{"compound": "β-phase Ga2O3 (010) facet with a hydroxyl layer of 5.8 terminally bound and 5.8 bridge-bonded OH per nm²", "system": "surface Ga atom (bonded to 4 O, and to N of the adsorbate; 1.9 Å below the adsorbate-free surface's top heavy atom) beside the adsorbed product of the step OH* + NH3 → NH2* + H2O, coverage 0.73 per nm²", "method": "r²SCAN ΔSCF on r²SCAN+rVV10 geometries", "remark": "its lab check passed, but had no case like this; the product may have lower forms", "Ga 2p3/2 binding energy shift relative to the substrate peak [eV]": 0.03, "Ga 2p3/2 initial-state shift vs. the substrate line [eV]": -0.03, "relaxation contribution to the Ga 2p3/2 chemical shift with respect to the substrate peak [eV]": 0.06}